Simulation summary

crystal; space group; theory; plasma frequency along the a axis [eV]; b-axis plasma energy ħω_p [eV]; plasma frequency ωp along c [eV]; largest principal value of the plasma frequency tensor [eV]
tetragonal MgTc; P4/nmm; r2SCAN+rVV10; 5.13; 5.13; 1.67; 5.13
BaBi3; Pm-3m; r2SCAN+rVV10; 6.28; 6.28; 6.28; 6.28
1T'-TaTe2; C2/m; r2SCAN+rVV10; 1.44; 3.42; 1.46; 3.42
Rh3Pb2S2; C2/m; r2SCAN+rVV10; 2.49; 2.29; 1.86; 2.62
Li3Sn4Se8; C2/m; r2SCAN+rVV10; 3.56; 2.70; 3.40; 3.57
trigonal Sb₂Br₉; P3̄m1; r2SCAN+rVV10; 1.85; 1.85; 0.75; 1.85
Ti3Se2S4; P3m1; r2SCAN+rVV10; 1.53; 1.53; 0.36; 1.53
hexagonal Pt₂AsSe; P6̄m2; r2SCAN+rVV10; 5.87; 5.87; 7.60; 7.60
orthorhombic Sc₂TaCo₃; Cmmm; r2SCAN+rVV10; 3.70; 2.85; 4.28; 4.28
cubic AgTe₃; Im3̄m; r2SCAN+rVV10; 6.74; 6.74; 6.74; 6.74
tetragonal SrCo₂Ge₂; I4/mmm; r2SCAN+rVV10; 2.99; 2.99; 4.02; 4.02
cubic CoIn₄; Im3̄m; r2SCAN+rVV10; 6.58; 6.58; 6.58; 6.58
orthorhombic Li₃Ag₂; Cmcm; r2SCAN+rVV10; 5.57; 5.70; 6.20; 6.20
TlHfTe2; R-3m; r2SCAN+rVV10; 4.04; 4.04; 1.55; 4.04
tetragonal Hf₂Ge; I4/mcm; r2SCAN+rVV10; 2.91; 2.91; 5.14; 5.14
rhombohedral Hf₂Te₃; R3̄; r2SCAN+rVV10; 3.26; 3.26; 0.78; 3.26